{"compound": "isolated W atom on Cu(111) precovered with 1/4 monolayer of S", "method": "DFT-PBEsol", "remark": "not checked against measurements; the added element's arrangement is assumed", "hopping diffusion barrier in the easiest direction [eV]": 1.808}